compound & symmetry & theory & result \\
\hline
Sn$_{4}$Se$_{5}$ & I4/m & HSE06 & elastic constant C33 82.35 GPa; elastic constant C44 12.93 GPa; Poisson's ratio (Hill average) 0.327; longitudinal speed of sound in a polycrystal 3.375 km/s; transverse speed of sound in a polycrystal 1.710 km/s; elastic Debye temperature 189.2 K \\
SrPtMg$_{2}$Si & I4mm & PBEsol & elastic constant C33 107.6 GPa; elastic constant C44 27.54 GPa; Drude plasma energy (mean over directions) 4.525 eV; Drude plasma energy (in the basal plane) 3.487 eV; Drude plasma energy (along c) 6.091 eV; resistivity times mean free path, ρλ (mean over directions) 17.07 10⁻¹⁶ Ω m² \\
SrPdRuGe$_{2}$ & I$\bar{4}$m2 & PBEsol & elastic constant C33 119.8 GPa; elastic constant C44 62.75 GPa; Drude plasma energy (mean over directions) 3.834 eV; Drude plasma energy (in the basal plane) 3.470 eV; Drude plasma energy (along c) 4.473 eV; resistivity times mean free path, ρλ (mean over directions) 19.57 10⁻¹⁶ Ω m² \\
ordered IrIn$_{0.5}$Ga$_{0.5}$ & P4/mmm & HSE06 & elastic constant C33 294.2 GPa; elastic constant C44 86.59 GPa; Poisson's ratio (Hill average) 0.328; longitudinal speed of sound in a polycrystal 4.654 km/s; transverse speed of sound in a polycrystal 2.353 km/s; elastic Debye temperature 317.0 K \\
Pt$_{5}$S$_{3}$Se$_{5}$Te$_{2}$ & P3m1 & rVV10 & elastic constant C33 35.75 GPa; elastic constant C44 15.86 GPa; Poisson's ratio (Hill average) 0.283 \\
KAlSi & P6$_{3}$/mmc & LDA & elastic constant C33 43.25 GPa; elastic constant C44 14.78 GPa; Poisson's ratio (Hill average) 0.217; longitudinal speed of sound in a polycrystal 6.072 km/s; transverse speed of sound in a polycrystal 3.651 km/s; elastic Debye temperature 402.8 K \\
SrLaAu2P2 & P-3m1 & HSE06 & elastic constant C33 113.2 GPa; elastic constant C44 37.75 GPa; Poisson's ratio (Hill average) 0.264; longitudinal speed of sound in a polycrystal 4.158 km/s; transverse speed of sound in a polycrystal 2.355 km/s; elastic Debye temperature 275.2 K \\
alpha-MgH$_{2}$ & - & PBEsol & elastic constant C33 133.6 GPa; elastic constant C44 36.69 GPa; Poisson's ratio (Hill average) 0.239; longitudinal speed of sound in a polycrystal 8.122 km/s; transverse speed of sound in a polycrystal 4.754 km/s; elastic Debye temperature 728.4 K \\
TeAsBr & P3m1 & BEEF-vdW & elastic constant C33 8.74 GPa; elastic constant C44 4.11 GPa; Poisson's ratio (Hill average) 0.206 \\
Ca$_{2}$IrAgC & P4/mmm & PBEsol & elastic constant C33 430.2 GPa; elastic constant C44 25.40 GPa; Poisson's ratio (Hill average) 0.272; longitudinal speed of sound in a polycrystal 4.635 km/s; transverse speed of sound in a polycrystal 2.596 km/s; elastic Debye temperature 319.0 K \\
Na$_{2}$ThAs$_{2}$ & P$\bar{3}$m1 & PBEsol & elastic constant C33 56.38 GPa; elastic constant C44 27.20 GPa; Poisson's ratio (Hill average) 0.243; longitudinal speed of sound in a polycrystal 3.856 km/s; transverse speed of sound in a polycrystal 2.247 km/s; elastic Debye temperature 251.0 K \\
SrPbF$_{6}$ & R$\bar{3}$ & PBEsol & elastic constant C33 112.9 GPa; elastic constant C44 9.99 GPa; Poisson's ratio (Hill average) 0.332; longitudinal speed of sound in a polycrystal 3.261 km/s; transverse speed of sound in a polycrystal 1.634 km/s; elastic Debye temperature 228.7 K \\
Hg3Zn4Te7 & I-4m2 & PBEsol & elastic constant C33 61.69 GPa; elastic constant C44 25.84 GPa; Poisson's ratio (Hill average) 0.321; longitudinal speed of sound in a polycrystal 3.241 km/s; transverse speed of sound in a polycrystal 1.664 km/s; elastic Debye temperature 177.4 K \\
KLiBe$_{2}$P$_{2}$ & P$\bar{3}$m1 & PBEsol & elastic constant C33 45.04 GPa; elastic constant C44 26.89 GPa; Poisson's ratio (Hill average) 0.188; longitudinal speed of sound in a polycrystal 6.997 km/s; transverse speed of sound in a polycrystal 4.339 km/s; elastic Debye temperature 558.0 K \\
Mg$_{4}$ScAg & P4/mmm & PBEsol & elastic constant C33 56.46 GPa; elastic constant C44 49.52 GPa; Poisson's ratio (Hill average) 0.266; longitudinal speed of sound in a polycrystal 5.064 km/s; transverse speed of sound in a polycrystal 2.858 km/s; elastic Debye temperature 343.5 K \\
CsK$_{2}$OCl & P4/mbm & PBEsol & elastic constant C33 44.95 GPa; elastic constant C44 8.48 GPa; Poisson's ratio (Hill average) 0.259; longitudinal speed of sound in a polycrystal 3.389 km/s; transverse speed of sound in a polycrystal 1.932 km/s; elastic Debye temperature 207.8 K \\